First-principles data

1. (100) titanium nitride surface: PET-MAD, on structures that it relaxed and DFT didn't (remark: on (100), O next to Ti, H to N and Ti) activation energy for H₂O* dissociation (ML potential energies and geometries) 0.56 eV, H₂O dissociation TS energy from a machine-learning potential on structures it optimized -0.03 eV
2. (131) orthorhombic TiMnB₃ surface in Cmcm, No. 63: PET-MAD, on structures that it relaxed and DFT didn't (remark: on (131), O next to Ti, H to B and Ti) activation energy for H₂O* dissociation (ML potential energies and geometries) 0.51 eV, H₂O dissociation TS energy from a machine-learning potential on structures it optimized -0.562 eV
3. (100) cubic Ti₇MoN₈ surface in Fm3̄m, No. 225: PET-MAD, on structures that it relaxed and DFT didn't (remark: on the TiN side of (100), O next to Ti, H to N and Ti) activation energy for H₂O* dissociation (ML potential energies and geometries) 0.50 eV, H₂O dissociation TS energy from a machine-learning potential on structures it optimized -0.10 eV
4. (101) orthorhombic VWAsP surface in Pmn2₁, No. 31: PET-MAD, on structures that it relaxed and DFT didn't (remark: on the As side of (101), O next to V and W, H to As and V) activation energy for H₂O* dissociation (ML potential energies and geometries) 0.65 eV, H₂O dissociation TS energy from a machine-learning potential on structures it optimized -0.215 eV